Simulation summary

* tetragonal intermetallic TaPd₆Pt [I4/mmm, tetragonal]: r2SCAN abs. cross section per particle volume (small sphere in water, 400–700 nm) 11 μm²/μm³, abs. cross section per particle volume (small sphere in water, 700–1350 nm) 2.9 μm²/μm³
* rhombohedral SrBiO₃ (strontium bismuth oxide) [R-3c, rhombohedral]: r2SCAN abs. cross section per particle volume (small sphere in water, 400–700 nm) 5.0 μm²/μm³, abs. cross section per particle volume (small sphere in water, 700–1350 nm) 30 μm²/μm³